Calculated properties

crystal; symmetry; method; volume per atom [Å3/atom]
cubic Cs2Ge2O3; I2_13, No. 199; r²SCAN+rVV10; 22.2
trigonal ZnCuLaP2; P3m1, No. 156; r²SCAN; 19.3
rhombohedral Ti5Sc3C8; R-3m, No. 166; r²SCAN; 11.0
orthorhombic Al3AuPt2Ti3Li2; Imm2, No. 44; HSE06; 15.3
MgCd2Sb6; I4122; r²SCAN+rVV10; 31.2
Rb2PdTe; Cmcm; HSE06; 35.6
monoclinic RhFeLa2O6; P2_1/c, No. 14; r²SCAN; 12.3
rhombohedral InY2NaS4; R-3m, No. 166; r²SCAN; 24.2
rhombohedral Nb3TiLaSr3O12; R-3m, No. 166; r²SCAN; 12.9
orthorhombic PoTe; Cmcm, No. 63; rev-vdW-DF2; 34.6
CoBe6; R-3; r²SCAN; 8.2
rhombohedral Zn2AgLuTe4; R3m, No. 160; r²SCAN+rVV10; 29.2
hexagonal BiSnK; P6_3mc, No. 186; r²SCAN; 38.7
L12 AlCu3; Pm-3m, No. 221; r²SCAN; 12.1
trigonal ZnMgSrN2; P-3m1, No. 164; r²SCAN; 13.8
LaSc(BO3)2; R-3; HSE06; 11.8
hexagonal BiSn2Rh3; P-62m, No. 189; r²SCAN; 19.9
monoclinic W5V5Si6; Cm, No. 8; r²SCAN; 13.7
hexagonal Sn4Cu2Fe6Ho3; P6_3mc, No. 186; PBEsol; 16.9
SrLaCuS3; Pnma; HSE06; 22.4
tetragonal Os2RuZr6; I4/mmm, No. 139; r²SCAN; 19.1
rhombohedral nitrosonium hexafluorophosphate ((NO)(PF6)); R3, No. 146; r²SCAN+rVV10; 11.6
hexagonal TiBe3N3; P6_3/mmc, No. 194; r²SCAN; 7.6
monoclinic Cs4RbSiBiAs2; P2_1/m, No. 11; r²SCAN; 42.7